DFT results

Formula	Symmetry	Method	Unit cell dimension a [Å]	c [Å]	Crystallographic density D_x [g cm⁻³]	Mean nearest-neighbour (NN) spacing [Å]	Mean interatomic distance between lithium and its 3 nearest neighbouring atoms [Å]
rhombohedral Li₂BiNbO₆	R3, No. 146	PBEsol	5.221	14.01	6.202	1.970	2.008